Simulation summary

RPBE//r²SCAN+rVV10 gives the etch step (*O)3Si(OH) + HF(g) + HF(g) → (*O)2SiF(OH) + *OH + HF(g) (HF breaking the Si-O back bond, with a second HF as the proton's relay) on TMS-functionalized amorphous SiO2 with 2.1 O-TMS groups/nm² and 2.1 OH groups/nm² (Si site with initial Si-O bond lengths of 1.60, 1.61, 1.62 and 1.65 Å, cleavage of the 1.60 Å bond, 1.45 nm² surface cell) (remark: r2SCAN+rVV10 missed its lab check on barriers; a higher saddle may lie on the way; one patch of a glass that a learned potential made; one site of one small amorphous model) a barrier height ΔE‡ above the adsorbed pre-reaction complex of 1.52 eV, an E(TS) − E(separated reactants) of 1.22 eV and a reverse activation barrier with respect to the adsorbed final state of 0.23 eV.
HSE06-D3(BJ)//r²SCAN+rVV10 with a ωB97M-V cluster correction predicts that the etch step (*Si)3SiBr + NH3(g) → (*Si)3Si(NH2) + HBr(g) (NH3 replacing Br) on Si(111) surface with each topmost Si atom bonded to one Br atom (simulation cell of 1.15 nm²) (remark: r2SCAN+rVV10 missed its lab check on barriers) has a barrier height ΔE‡ above the adsorbed pre-reaction complex of 1.47 eV, an E(TS) − E(separated reactants) of 1.32 eV, a reverse activation barrier with respect to the adsorbed final state of 1.13 eV and an effective barrier (largest energy rise from an earlier to a later state along the pathway, including desorption) of 1.47 eV.
r²SCAN+rVV10 gives the etch step (*Ge)Si(OH)3 + HF(g) → *GeH + SiF(OH)3(g) (HF breaking the last Si-Ge back bond) on Ge(111), with one H on each top Ge atom (1.25 nm² cell) (remark: this method missed its lab check on barriers) a barrier height ΔE‡ above the adsorbed pre-reaction complex of 1.50 eV, an E(TS) − E(separated reactants) of 0.96 eV and a reverse activation barrier with respect to the adsorbed final state of 2.37 eV.
HSE06-D3(BJ)//r²SCAN+rVV10 with a ωB97M-V cluster correction predicts that the reaction N-H* + N-Zr(NMe2)3* → (N)2Zr(NMe2)2* + HNMe2 (later ligand exchange; following N-H* + Zr(NMe2)4 → N-Zr(NMe2)3* + HNMe2; the grafted Zr is bonded to one NH and one NH2 of the surface) on β-Si3N4(0001) slab with 6.0 NH2 and 6.0 NH surface sites per nm² (in-plane supercell area of 1.50 nm²) (remark: r2SCAN+rVV10 missed its lab check on barriers; may be largely strain) has a barrier height ΔE‡ of 0.78 eV, a reverse activation barrier Ea,r with respect to the adsorbed products of 0.87 eV and an effective barrier with desorption included (largest climb from any state to a later one along the reaction path) of 0.78 eV.
rev-vdW-DF2//r²SCAN+rVV10 predicts that the reaction Si-H* + SiH2(NEt2)2 → Si-SiH2(NEt2)* + HNEt2 (ligand exchange on a hydrogen-ended surface) on Si0.5Ge0.5(100)-(2×1), with one H on each dimer atom (1.22 nm² cell) (remark: not checked against measurements; a higher saddle may lie on the way; a lower path may exist; one random arrangement of the alloy; the saddle covers only part of the step) has a ΔE‡ (from the adsorbed state) of 0.93 eV, an apparent activation energy (TS relative to the separated reactants) of 0.32 eV and an overall reaction barrier, maximum energy rise from any state to a subsequent state, including product desorption of 0.93 eV.